Cr1 Fe4 (space group Fmmm, No. 69) | r2SCAN | states at the Fermi level 0.67 per eV per atom
Fe1 Ge2 Rh1 (space group Pmc2_1, No. 26) | r2SCAN | states at the Fermi level 0.43 per eV per atom
Bi1 Cd1 Sb1 (space group C2, No. 5) | r2SCAN+rVV10 | states at the Fermi level 0.10 per eV per atom
Co1 Si2 Sr1 (space group Cmcm, No. 63) | r2SCAN | states at the Fermi level 0.42 per eV per atom
Al1 N3 Zr4 (space group P6_3/mmc, No. 194) | r2SCAN | states at the Fermi level 0.24 per eV per atom
BaCu2Ge (space group Pmmn) | r2SCAN | states at the Fermi level 0.25 per eV per atom
Y6RuTe5 (space group C2/m) | r2SCAN+rVV10 | states at the Fermi level 0.39 per eV per atom
WMo2Cr3 (space group Cmmm) | r2SCAN | states at the Fermi level 0.46 per eV per atom
Mn2 Rh1 (space group Pnma, No. 62) | r2SCAN | states at the Fermi level 0.39 per eV per atom
Al3 Au1 Rh2 (space group P4/mmm, No. 123) | r2SCAN | states at the Fermi level 0.26 per eV per atom
As3 Ca2 Ni4 Rh1 (space group P-4m2, No. 115) | r2SCAN | states at the Fermi level 0.74 per eV per atom
Nb1 Sn1 V2 (space group Ama2, No. 40) | r2SCAN | states at the Fermi level 0.75 per eV per atom
Ca3Au4Sb2 (space group C2/m) | r2SCAN | states at the Fermi level 0.23 per eV per atom
Co1 Ge4 (space group I4/mmm, No. 139) | r2SCAN | states at the Fermi level 0.36 per eV per atom
Sc1 Zn4 Zr5 (space group P4/mmm, No. 123) | r2SCAN | states at the Fermi level 0.45 per eV per atom
TbRu2Ge2 (space group I4/mmm) | r2SCAN | states at the Fermi level 0.44 per eV per atom
P7 V12 Zr2 (space group P-6, No. 174) | r2SCAN | states at the Fermi level 0.52 per eV per atom
Ag3 Al4 Ga2 (space group P-1, No. 2) | r2SCAN | states at the Fermi level 0.31 per eV per atom
Sm3Co4Ge13 (space group Pm-3n) | r2SCAN | states at the Fermi level 0.29 per eV per atom
As1 Ca1 Zr1 (space group I4/mmm, No. 139) | r2SCAN | states at the Fermi level 0.67 per eV per atom
Ti8FeNi3 (space group P4/mmm) | r2SCAN | states at the Fermi level 0.76 per eV per atom
B1 Ir6 Zr2 (space group P4/mmm, No. 123) | r2SCAN | states at the Fermi level 0.37 per eV per atom
Nb1 Ni12 Si3 (space group P4/mmm, No. 123) | r2SCAN | states at the Fermi level 0.22 per eV per atom
C5 Co3 La4 (space group C2/m, No. 12) | r2SCAN | states at the Fermi level 0.49 per eV per atom